{"compound": "amorphous HfO2 with 6.7 OH/nm²", "system": "reaction C2H3O2* + H2O → AcOH + OH* at a full inhibitor layer of acetic acid (bound by AcOH + OH* → C2H3O2* + H2O; 6.7 per nm²), in-plane cell area 1.19 nm²", "method": "optB88-vdW//r2SCAN+rVV10", "remark": "r2SCAN+rVV10 missed its lab check on layers' densities and losses; a lower path may exist; an unconfirmed saddle; one patch of a glass that a learned potential made; the top comes before the co-reactant splits", "activation energy Ea referenced to the adsorbed state [eV]": 1.15, "ETS − E(separated reactants) [eV]": 0.54}